First-principles data

1. K2SrTc2O5F2 [P21/m]: HSE06 calculated band gap 2.9 eV
2. MoBaO3 [P63/mmc, #194]: r2SCAN calculated band gap 0.3 eV